DFT results

Calculations on the second intermediate in In–Sb bond cleavage of In(OH)2(H2O)-SbH2 (InSb cluster model) by HBr in water (3 further explicit waters, etchant at 1 mol/L, its parts already together, a path on which the metal first binds the new group; at this point: with the bond whole and a new group other than water on the metal) with ωB97M-V/SMD//B3LYP-D4 yield an In-Sb WBO (bond to leaving group) of 0.42, an IAO-derived charge of the indium center of 1.27 e, an IAO partial charge of the leaving antimony atom of 0.51 e and a Wiberg bond order of the new In–Br bond of 0.65.